DFT results

Q: What does r2SCAN meta-GGA give for a Ga atom (with a share of the trapped electrons; neighbours O at 1.89, 1.91 and 1.93 Å; nearest metal Zn at 2.43 Å; 4.11 Å from the defect) at interstitial H (charge -1; as a hydroxyl; nearest metals In at 2.6 Å, Zn at 2.8 Å, In at 2.8 Å, In at 2.9 Å and In at 3.0 Å) in a-InGaZnO (In:Ga:Zn = 3:1:1) (remark: such values missed their lab check; a learned potential made the glass; it may ionize in a larger cell; metals trap two of the electrons, and in HSE06 such forms are almost never as stable as charge +1; includes a lasting rearrangement of the glass)?
A: The gallium-71 quadrupolar coupling C_Q is -21.0 MHz and the quadrupolar asymmetry parameter η$_{Q}$ is 0.44.

Task: estimate the HSE06 on r²SCAN geometries result for a Ga atom (bonded to 4 O at 1.82 to 1.85 Å) in amorphous Ga-Zn oxide (Ga:Zn = 1:2) (defect-free, quenched sample 6) (remark: such values missed their lab check; a learned potential made the glass; the sign means little, as η is near 1).
Answer: gallium-71 quadrupolar coupling C_Q 11.2 MHz

Q: What does HSE06 on r²SCAN geometries give for a Ga atom (bonded to 4 O; 3.50 Å from the defect) at an O vacancy holding two H (charge 0; as two H on metals; the missing O was bonded to 2 Ga and 1 Zn; nearest metals Ga at 1.8 Å, Ga at 2.4 Å, Zn at 2.6 Å, Ga at 3.0 Å and Ga at 3.6 Å) in amorphous In-Ga-Zn oxide (In:Ga:Zn = 1:4:1) (remark: such values missed their lab check; a learned potential made the glass; includes a lasting rearrangement of the glass)?
A: The gallium-71 quadrupolar coupling C_Q is 9.6 MHz.

Q: What does HSE06 on r²SCAN geometries give for a Ga atom (bonded to 4 O; 3.67 Å from the defect) at an O vacancy holding one H (charge +1; as H on metal; the missing O was bonded to 4 In; nearest metals In at 2.0 Å, In at 2.3 Å, In at 2.4 Å, In at 2.5 Å and In at 3.3 Å) in amorphous In-Ga oxide (In:Ga = 2:1) (remark: such values missed their lab check; a learned potential made the glass; includes a lasting rearrangement of the glass)?
A: The gallium-71 quadrupolar coupling C_Q is 13.9 MHz.